Calculated properties

With G0W0@ωB97X-D3(BJ)//ωB97X-D3(BJ), we obtain for gaseous MoCl4I (name: tetrachloroiodomolybdenum) (remark: not checked against measurements) a binding energy of occupied level 13, counted from the highest, with levels of like energy grouped of 14.2 eV, a binding energy of occupied level 14, counted from the highest, with levels of like energy grouped of 14.2 eV, a binding energy of occupied level 15, counted from the highest, with levels of like energy grouped of 14.7 eV, a binding energy of occupied level 16, counted from the highest, with levels of like energy grouped of 21.7 eV, a binding energy of occupied level 17, counted from the highest, with levels of like energy grouped of 24.6 eV and a binding energy of occupied level 18, counted from the highest, with levels of like energy grouped of 25.6 eV.
Calculations on gaseous CoBr(CO)3 (name: bromotricarbonylcobalt) with G0W0@ωB97X-D3(BJ)//ωB97X-D3(BJ) (remark: not checked against measurements; a ground state's spin is unsure) yield a binding energy of occupied level 13, counted from the highest, with levels of like energy grouped of 17.3 eV, a binding energy of occupied level 14, counted from the highest, with levels of like energy grouped of 20.0 eV, a binding energy of occupied level 15, counted from the highest, with levels of like energy grouped of 20.3 eV, a binding energy of occupied level 16, counted from the highest, with levels of like energy grouped of 22.5 eV and a binding energy of occupied level 17, counted from the highest, with levels of like energy grouped of 36.2 eV.